Simulation summary

BH2I/Mo(321) by RPBE//rev-vdW-DF2 (remark: the same calculation in rev-vdW-DF2 missed its lab check) → energy of adsorption (negative = exothermic) -2.36 eV, formation energy w.r.t. BH3(g) + HI(g) + H2(g) -3.02 eV
reaction (Cp)* → CHCHCHCHCH* on Co/Si-terminated CoSi(100) by optB88-vdW//rev-vdW-DF2 (remark: not checked against measurements) → energy of reaction with all species adsorbed separately 0.25 eV